DFT results

ScGe2SbSe5 (P3m1), sheet, 1 layer by hybrid DFT (HSE06) (remark: doubtful) -> ionization potential (IP) 6.4 eV
TaVO5 (Pmn21), (100) surface, 5.6 Å film by DFT-PBEsol -> ionization potential (IP) 6.5 eV